{"compound": "rock salt calcium oxide", "space_group": "Fm-3m", "system": "Cl replacing O, at the allowed chemical potentials that minimize its formation energy", "method": "r2SCAN with HSE06 band edges", "remark": "further charges may be stable", "defect formation energy at the valence band maximum (q = +1) [eV]": -2.44, "defect formation energy at the valence band maximum (q = 0) [eV]": 2.83}